Computed values

transition-state theory on rev-vdW-DF2//r²SCAN+rVV10 run on amorphous HfO2 with 6.7 OH per 100 Å² of surface, reaction O-H* + Hf(OiPr)4 → O-Hf(OiPr)3* + iPrOH (Hf(OiPr)4 = tetraisopropoxohafnium), 10 Pa gas pressure, 2.39 nm² cell (remark: this method missed its lab check on sticking probabilities; one patch of a glass that a learned potential made) finished: log10(net TOF / s⁻¹) at 150 °C, without competing reactions = 1.6, log10(net TOF / s⁻¹) at 250 °C, without competing reactions = 3.9, log10(net TOF / s⁻¹) at 350 °C, without competing reactions = 4.0, log10(net TOF / s⁻¹) at 450 °C, without competing reactions = 4.0
transition-state theory on r²SCAN+rVV10 run on amorphous SiO2 with 4.1 OH per nm², reaction O-H* + HfCl4 → O-HfCl3* + HCl at a full inhibitor layer of phenol (bound by phenol + OH* → C6H5O* + H2O; 4.1 per nm²), less one molecule per cell,, 1.45 nm² cell, gas at 10 Pa (remark: not checked against measurements; one patch of a glass that a learned potential made; the slab has a lower form; with estimated vibrations) finished: log10(net TOF / s⁻¹) at 150 °C, without competing reactions = -8.4, log10(net TOF / s⁻¹) at 250 °C, without competing reactions = -7.1, log10(net TOF / s⁻¹) at 350 °C, without competing reactions = -6.1